Simulation summary

r²SCAN predicts that Cd2OSe (space group I-42d) has a rms displacement along one axis at 298 K (Cd) of 0.127 Å, a rms displacement along one axis at 298 K (O) of 0.106 Å and a rms displacement along one axis at 298 K (Se) of 0.120 Å.